RPBE//rev-vdW-DF2 gives CNH2* → NH2* + C* on Al/Sc-terminated Al3Sc(111) an E_a from the adsorbed reactant of 1.33 eV. RPBE//rev-vdW-DF2 predicts that the reaction CH3C(C)C(CH2)CH3* → CH3C(C)C(CH)CH3* + H* on Ru/Si-terminated CsCl-type RuSi(110) has an E_a from the adsorbed reactant of 0.74 eV. rev-vdW-DF2 predicts that the loss of one H atom from adsorbed CH3N(C)CH2CNCH2 to the Ni(111) surface, leaving CH3N(C)CH2CNCH* and H* (remark: this method missed its lab check) has an E_a from the adsorbed reactant of 0.54 eV. rev-vdW-DF2 gives the reaction Ti(C2H5)CpCl2* → TiCpCl2* + C2H5* on Al-terminated Al3Ti(110) (remark: this method missed its lab check; a bond is so stretched that an adsorbate may be little more than its pieces; the barrier may be far too high, as the path may not begin at the reactant's lowest pose) an E_a from the adsorbed reactant of 0.97 eV. RPBE//rev-vdW-DF2 gives CHCN* → CH* + CN* on Al-terminated RuAl(100) an E_a from the adsorbed reactant of 2.21 eV. rev-vdW-DF2 gives dissociation of adsorbed cyclo[CH2CH2CH2CH2CH2CH] into cyclo[CH2CH2CH2CH2CHCH]* and H* on Ru(10-15) (remark: this method missed its lab check) an E_a from the adsorbed reactant of 0.10 eV. rev-vdW-DF2 gives Co(CO)(NO)(a) → Co(CO)(a) + NO(a), CoSi2(110), Co/Si termination (remark: this method missed its lab check) an E_a from the adsorbed reactant of 0.11 eV. r²SCAN+rVV10//rev-vdW-DF2 predicts that the reaction CH3NH2* → CH2NH2* + H* on Si-terminated ZrSi2(021) (axes c < a < b) (remark: the same calculation in rev-vdW-DF2 missed its lab check) has an E_a from the adsorbed reactant of 1.18 eV and a transition-state energy relative to the gas-phase reactant of 0.05 eV. rev-vdW-DF2 gives the surface dissociation step NH2NH* + * → NH2N* + H* on Hf/N-terminated HfN(100) (remark: this method missed its lab check; the program warned about an electronic state) an E_a from the adsorbed reactant of 1.80 eV. optB88-vdW//rev-vdW-DF2 gives the reaction CN* → C* + N* on Ir(211) (remark: the same calculation in rev-vdW-DF2 missed its lab check) an E_a from the adsorbed reactant of 1.16 eV. r²SCAN+rVV10//rev-vdW-DF2 gives the elementary step Mo(NH)F5* → MoF5* + NH* on the Mo/N termination of β-Mo2N(001) (remark: the same calculation in rev-vdW-DF2 missed its lab check; may include the slab's own magnetism) an E_a from the adsorbed reactant of 0.29 eV. RPBE//rev-vdW-DF2 predicts that the breakup of surface-bound CNH into surface-bound CN and H fragments on (021)-oriented, Si-terminated C49 TiSi2 (crystal axes chosen so that a < c < b) has an E_a from the adsorbed reactant of 0.86 eV.